DFT results

With dielectric-dependent range-separated hybrid r2SCAN, we obtain for Al_S defect in a free-standing 2H-MoS$_2$ monolayer a stable defect charge q (E$_F$ = midgap) of 0.00 e, a most positive thermodynamically stable charge of 1 e and a most negative stable charge state of -1 e.
With rev-vdW-DF2, we obtain for Nb_W defect in a free-standing 2H-WSe$_2$ monolayer a stable defect charge q (E$_F$ = midgap) of -1 e.